Simulation summary

crystal  symmetry  case  functional  remark  result
copper thiochromite  Fd-3m  started as I41/amd  LDA  -  N(E) within ~0.4 eV of EF 0.484 states/eV per atom; largest on-site spin moment 2.360 μB
Mg3HfTi2Ag6  Cmmm  -2% uniaxial strain along [100]  HSE06  -  N(E) within ~0.4 eV of EF 0.439 states/eV per atom; spin polarization near the Fermi level 12.68 %; largest on-site spin moment 1.222 μB
TaNb6Co6  R-3m  +1.5% biaxial strain in the (10-10) plane  mBEEF  -  N(E) within ~0.4 eV of EF 1.021 states/eV per atom
La4Y2Ge3Se3  C2/m  -  HSE06  -  N(E) within ~0.4 eV of EF 0.217 states/eV per atom
Ca7Bi3O2  I4/mmm  +2.4% biaxial strain in the (001) plane  HSEsol  -  N(E) within ~0.4 eV of EF 0.337 states/eV per atom; avg. in-plane stress (+ = tension) 1.532 GPa
TiCoRhSi  Cmmm  -  PBEsol  -  N(E) within ~0.4 eV of EF 0.654 states/eV per atom
CoCd2  Fddd  -  r2SCAN  -  N(E) within ~0.4 eV of EF 0.490 states/eV per atom; spin polarization near the Fermi level -35.14 %; largest on-site spin moment 1.543 μB
CoAlY  Pnma  -  r2SCAN  -  N(E) within ~0.4 eV of EF 0.685 states/eV per atom
Fe9Mo3Co2  Amm2  at 15 GPa  PBEsol  -  N(E) within ~0.4 eV of EF 1.087 states/eV per atom; spin polarization near the Fermi level -17.79 %; largest on-site spin moment 2.311 μB
TiZrN2  C2/m  on the lattice of HfZrN2  PBEsol  -  N(E) within ~0.4 eV of EF 0.430 states/eV per atom
Ir2RhS8  P-1  -  r2SCAN  -  N(E) within ~0.4 eV of EF 0.319 states/eV per atom
Mo2W2PdPt7  Pmm2  -0.75% biaxial strain in the (001) plane  r2SCAN  -  N(E) within ~0.4 eV of EF 0.533 states/eV per atom; ΔE vs. the undeformed cell 3.250 meV atom⁻¹; avg. in-plane stress (+ = tension) -4.569 GPa
Ga2SbPAs2  P3m1  -  mTASK  -  N(E) within ~0.4 eV of EF 0.233 states/eV per atom
Pd3PtNi6  Pm  Pm order with 54% unlike pairs  HSE06  -  N(E) within ~0.4 eV of EF 0.287 states/eV per atom; spin polarization near the Fermi level -22.85 %; largest on-site spin moment 1.319 μB
VNbO4  P-421m  -  LDA  -  N(E) within ~0.4 eV of EF 0.465 states/eV per atom; spin polarization near the Fermi level 79.07 %; largest on-site spin moment 1.506 μB
Mn2AlGaGe2  Imma  spins alternating (110) planes  AM05  -  N(E) within ~0.4 eV of EF 0.851 states/eV per atom; largest on-site spin moment 2.138 μB
Sc9Al3N2  P-3m1  at 16 GPa  LDA  doubtful: the average over energy may be far from the value at the Fermi level itself, and can even change the other way  N(E) within ~0.4 eV of EF 0.675 states/eV per atom
Fe3PdTe8  C2/m  -  MS-B86bl  -  N(E) within ~0.4 eV of EF 0.514 states/eV per atom; spin polarization near the Fermi level -27.44 %; largest on-site spin moment 1.238 μB
Zr4Co3NiSi4  Pm  +2.25% shear strain between [010] and [001]  vdW-DF-cx  -  N(E) within ~0.4 eV of EF 0.698 states/eV per atom
GdCoPbSi2  Fmm2  -  HSE06  -  N(E) within ~0.4 eV of EF 0.281 states/eV per atom; spin polarization near the Fermi level 3.98 %; largest on-site spin moment 7.130 μB
Mo5Ge3  I4/mcm  -  HSE06  -  N(E) within ~0.4 eV of EF 0.483 states/eV per atom
Sc3UCo6Ge2  P3m1  +3% biaxial strain in the (0001) plane  SCAN+rVV10  -  N(E) within ~0.4 eV of EF 0.880 states/eV per atom
Ti3ZrRu4  C2/m  -  r2SCAN  -  N(E) within ~0.4 eV of EF 0.279 states/eV per atom
Mn2FeAl3  P4/mmm  -  r2SCAN  -  N(E) within ~0.4 eV of EF 0.602 states/eV per atom; spin polarization near the Fermi level -5.21 %; largest on-site spin moment 2.378 μB